Computed values

Within hybrid DFT (HSE06), Cs2BaPb2Te4 (C2/m) is found to have a theoretical electronic band gap of 1.4 eV.

Within PBEsol+SOC, LiPd2Sb (Fm-3m) (on the lattice of YPd2Sb) is found to have a theoretical electronic band gap of 0.0 eV.

Within hybrid DFT (HSE06), ZnCdGe2As4 (P1) is found to have a theoretical electronic band gap of 0.7 eV.

HfZrTi2Nb4Ge4 (Amm2) (at 8 GPa) was studied in DFT-PBEsol, where its theoretical electronic band gap equals 0.0 eV.

Within TASK, MgSbS2I (C2/m) is found to have a theoretical electronic band gap of 2.0 eV.

LaSF (P4/nmm) was studied in evGW0@r²SCAN, where its theoretical electronic band gap equals 3.2 eV. Measurements on it find an optical gap of 3.0 eV (tetragonal, PbFCl type, diffuse reflectance).

Within hybrid DFT (HSE06), NaNCO (R3m) is found to have a theoretical electronic band gap of 5.9 eV.

Within r²SCAN0, Y6WS12 (R-3) (-2.4% biaxial strain in the (0001) plane) is found to have a theoretical electronic band gap of 2.0 eV.

MnB (I41/amd) was studied in HISS, where its theoretical electronic band gap equals 0.0 eV. When MnB (Pnma) is measured, the band gap is 0 eV (a metal, no gap).

Pt2Ge (P63/mmc) was studied in hybrid DFT (HSE06), where its theoretical electronic band gap equals 0.0 eV.

Within DFT (LDA), NbWMn2 (Pm-3m) is found to have a theoretical electronic band gap of 0.0 eV.

Cu2ZnTiS4 (Pmn21) was studied in CAM-B3LYP, where its theoretical electronic band gap equals 4.8 eV.

MgAu2SiS2TeSe (Cc) was studied in DFT (LDA), where its theoretical electronic band gap equals 0.0 eV.

Within DFT-PBEsol, Fr2Sb3 (Fmmm) (on the lattice of Fr2Bi3) (remark: doubtful: the gap is so narrow that the bands may be crossed or inverted) is found to have a theoretical electronic band gap of 0.1 eV.

Within HSE03, KLiCrO4 (I-4) (+2% biaxial strain in the (001) plane, other dimensions held) is found to have a theoretical electronic band gap of 4.3 eV.

Cs4AuI2Cl (P-1) was studied in hybrid DFT (HSE06), where its theoretical electronic band gap equals 3.8 eV.

Within r²SCANh, Ba2MgUO6 (Fm-3m) (+3% biaxial strain in the (111) plane, other dimensions held) is found to have a theoretical electronic band gap of 3.3 eV.

Within HISS, LiCa5Ag5Sn (Imm2) is found to have a theoretical electronic band gap of 0.0 eV.

Within GW (G₀W₀@r²SCAN), Y2Sc3GaN6 (Pm) is found to have a theoretical electronic band gap of 1.1 eV.

WMo3VC5 (Amm2) (+1% uniaxial strain along [001]) was studied in DFT (r2SCAN), where its theoretical electronic band gap equals 0.0 eV.

MgCu2In2S5 (Cm) was studied in hybrid DFT (HSE06), where its theoretical electronic band gap equals 0.8 eV.

Within r²SCANh, MgBePb4S6 (Cm) is found to have a theoretical electronic band gap of 2.5 eV.

CaZn (P4/mmm) was studied in DFT (r2SCAN), where its theoretical electronic band gap equals 0.0 eV.

C7H6ClNO4S (P-1) (-0.5% uniaxial strain along [001]) was studied in HSE06+D3(BJ) (remark: doubtful: the cell may not be fully relaxed), where its theoretical electronic band gap equals 3.7 eV.

Ca2AuO2Cl (R-3m) (+2% biaxial strain in the (0001) plane, other dimensions held) was studied in RS-DDH (remark: doubtful: the k-points may have missed a band edge, or a crossing of bands), where its theoretical electronic band gap equals 4.9 eV.

TaCoAl5 (P4/mmm) was studied in hybrid DFT (HSE06), where its theoretical electronic band gap equals 0.0 eV.

Within LAK, W6AgSe8 (R-3) is found to have a theoretical electronic band gap of 0.0 eV.

Lu4AuCu2Ga (R-3m) (on the lattice of Sc4AuCu2Ga) was studied in DFT (LDA), where its theoretical electronic band gap equals 0.0 eV.

beta-Cr2N (P-31m) (-0.8% uniaxial strain along [0001]) was studied in DFT-PBEsol, where its theoretical electronic band gap equals 0.0 eV. In the lab, unstrained Cr2N (P-31m) shows a band gap of 0 eV (metallic, no gap).

Within hybrid DFT (HSE06), Al2PAs (R3m) (-0.8% biaxial strain in the (10-10) plane) is found to have a theoretical electronic band gap of 2.0 eV.

Within DFT (r2SCAN), Ti3VC2N2 (R-3m) (on the lattice of Ti3TaC2N2) is found to have a theoretical electronic band gap of 0.0 eV.

Within DFT (LDA), V2PdAu (P4/mmm) is found to have a theoretical electronic band gap of 0.0 eV.